Simulation summary

DD-RSH-CAM predicts that vanadium replacing In in GaInZnO₄ in R3m (remark: less sure for a partly filled d or f shell; the host's gap may be too wide; this method missed its lab check) has a (2+/+) double donor level above the valence band of 1.36 eV, a (2+/+) double donor level below the conduction band of 3.11 eV, a (+/0) donor level above the valence band of 2.40 eV and a (+/0) donor level below the conduction band of 2.06 eV.